DFT results

According to PBEsol, Cu3 O12 Ti4 in Im-3 (on the lattice of Cu3Sn4O12) has a density of states within about 0.4 eV of the Fermi energy of 0.350 states/eV per atom.
According to PBE, Mo1 N6 Nb2 Ta2 Zr1 in P-6 has a density of states within about 0.4 eV of the Fermi energy of 0.151 states/eV per atom.
At the PBE level, As2 Ba1 Co1 Cu1 in F222 shows a density of states within about 0.4 eV of the Fermi energy of 0.789 states/eV per atom and a maximum spin magnetic moment on a single atom of 1.058 μB.
At the r2SCAN level, nonacobalt octasulfide in Fm-3m shows a density of states within about 0.4 eV of the Fermi energy of 0.412 states/eV per atom.
At the GFN1-xTB (tight binding) level, C1 Ge1 Si2 in P3m1 shows a density of states within about 0.4 eV of the Fermi energy of 0.112 states/eV per atom.
According to PBEsol, mercuric peroxide in Pa-3 has a density of states within about 0.4 eV of the Fermi energy of 0.278 states/eV per atom.
According to WC, Ge1 Pd1 Pt5 Si5 in Pmm2 has a density of states within about 0.4 eV of the Fermi energy of 0.177 states/eV per atom.
According to PBEsol, molybdenum diboride in P63/mmc (at 8 GPa) has a density of states within about 0.4 eV of the Fermi energy of 0.272 states/eV per atom.